r²SCAN+rVV10 gives the band of the N-H stretch of hydrogen-bonded NH bonded to two Si (one mode per cell) at the reacting site before the step N-H* + Hf(NMe2)4 → N-Hf(NMe2)3* + HNMe2 on a-Si$_3$N$_4$ surface (4.3 NH$_2$ nm⁻², 4.3 NH nm⁻²) (1.2 nm² cell) (remark: such values missed their lab check in r2SCAN+rVV10; one small patch, and a learned potential made the glass) a harmonic normal-mode frequency of 3440 cm-1 and a harmonic freq. (deuterated, H → D) of 2519 cm-1.

r²SCAN+rVV10 predicts that the band of the O-H stretch of hydrogen-bonded OH bonded to two Al (the 2nd highest in wavenumber of 4 such; one mode per cell) at the reacting site after the step O-H* + (O)2HfCl2* → (O)3HfCl* + HCl (earlier: HfCl4 binds at O-H and loses Cl as HCl, then the grafted group loses Cl as HCl to another O-H) on hydroxyl-terminated α-Al$_2$O$_3$(0001) (15.3 μ-OH/nm²) (1.4 nm² cell) (remark: such values missed their lab check in r2SCAN+rVV10; the product may have lower forms) has a harmonic normal-mode frequency of 3768 cm-1 and a harmonic freq. (deuterated, H → D) of 2740 cm-1.